Simulation summary

LaPtSn (space group P6̄2m) / PBEsol with spin–orbit coupling / unscreened plasma frequency: 2.0 eV / RMS Fermi speed: 0.37 ×10⁶ m/s / Allen–Dynes logarithmically averaged phonon energy: 10 meV / Allen–Dynes root-mean-square phonon frequency ω_2: 11 meV / product λ⟨ω²⟩ of electron-phonon coupling strength and mean-square phonon energy: 22 meV² / phonon energy at which the cumulative electron-phonon coupling λ(ω) reaches half its total: 9.9 meV
Te₂O₃F₂ (space group P1̄), p-type carriers / HSE06 with spin–orbit coupling / S (300 K, doping 1e+18 cm⁻³): 687 μV/K / S (300 K, doping 1e+19 cm⁻³): 490 μV/K / S (300 K, doping 1e+20 cm⁻³): 296 μV/K / S (300 K, doping 1e+21 cm⁻³): 120 μV/K
shirokshinite (KNaMg₂Si₄O₁₀F₂) / r²SCAN / electron polaron coupling constant α: 3.18 / electron polaron binding energy: 186 meV / polaron effective mass m*_p (electron): 0.99 m0 / hole Fröhlich coupling constant: 13.0 / ⟨ħω_LO⟩: 56 meV
InS (space group R3̄m) / r2SCAN with spin–orbit coupling / intrinsic Seebeck coefficient at 600 K with DOS scattering: -952 μV/K / intrinsic Seebeck coefficient at 900 K with DOS scattering: -645 μV/K
LaNi₄B (space group P6/mmm) / r²SCAN / a-axis resistivity at 300 K: 51 μΩ cm / c-axis resistivity at 300 K: 13 μΩ cm
In₂F₃ (space group C2/m) / r²SCAN / constant-volume specific heat capacity at 298 K: 0.401 J/g·K
HfV₂O₆ (space group Cm) / r2SCAN+U (remark: has imaginary modes; without LO-TO splitting) / highest optical phonon frequency at Γ: 830 cm⁻¹
alpha-BaZn₂As₂ (space group Pnma) / r²SCAN / Fröhlich α for holes: 0.54 / Fröhlich coupling constant α_e: 0.60